First-principles data

r²SCAN+rVV10 predicts that Ge2TeSe6 (C2/m) (on the lattice of Sn2TeSe6) has a ⟨dNN⟩ of 2.614 angstrom and a mean distance between the germanium site and the 6 closest atoms of 2.620 angstrom.

r2SCAN meta-GGA gives Ag2TiCrS4 (P2/m) (on the lattice of Na2TiCrS4) a ⟨dNN⟩ of 2.558 angstrom and a mean distance between the silver site and the 6 closest atoms of 2.810 angstrom.

r2SCAN meta-GGA predicts that fluorite-type AuIn2 (+1.5% strain along the [110] axis, no transverse cell relaxation) has a ⟨dNN⟩ of 2.855 angstrom, a minimum first-shell distance around Au of 2.855 angstrom and a maximum first-shell bond length around gold of 2.868 angstrom.

HSE06 hybrid DFT gives Cs2SnHgBr6 (R-3) (+3.6% biaxial strain in the (0001) plane, other dimensions held) a ⟨dNN⟩ of 3.125 angstrom, a minimum first-shell distance around Cs of 4.031 angstrom and a maximum first-shell bond length around cesium of 4.378 angstrom.

r2SCAN meta-GGA predicts that tetragonal Mg2SnSiAs4 (I-4) (at the lattice parameters of Cd2SnSiAs4) has a ⟨dNN⟩ of 2.476 angstrom and a mean distance between the magnesium site and the 4 closest atoms of 2.644 angstrom.

r2SCAN meta-GGA predicts that tetragonal CuInS2 (I-42d) (at the lattice parameters of CuInSe2) has a ⟨dNN⟩ of 2.487 angstrom and a mean distance between the sulfur site and the 4 closest atoms of 2.519 angstrom.

r²SCAN+rVV10 predicts that SnCdSe2 (P63mc) (on the lattice of SnZnSe2) has a ⟨dNN⟩ of 2.632 angstrom and a mean distance between the cadmium site and the 4 closest atoms of 2.595 angstrom.

DFT (PBEsol) predicts that CsRbLi2Te2 (P4mm) (on the lattice of CsKLi2Te2) has a ⟨dNN⟩ of 3.117 angstrom and a mean distance between the rubidium site and the 14 closest atoms of 3.894 angstrom.

r2SCAN meta-GGA gives rhombohedral HfNb4 (R-3m) (at the lattice parameters of TiNb4) a ⟨dNN⟩ of 2.747 angstrom and a mean distance between the hafnium site and the 8 closest atoms of 2.887 angstrom.

r2SCAN meta-GGA gives tetragonal MnAu2 (I4/mmm) (at the lattice parameters of TiAu2) a ⟨dNN⟩ of 2.784 angstrom and a mean distance between the manganese site and the 10 closest atoms of 2.818 angstrom.

r2SCAN meta-GGA gives tetragonal SrZrCo2 (P4/mmm) (at the lattice parameters of CaZrCo2) a ⟨dNN⟩ of 2.773 angstrom and a mean distance between the strontium site and the 14 closest atoms of 3.180 angstrom.

HSE06 hybrid DFT predicts that LuInW2O8 (P-3m1) (on the lattice of ScInW2O8) has a ⟨dNN⟩ of 1.894 angstrom and a mean distance between the lutetium site and the 6 closest atoms of 2.185 angstrom.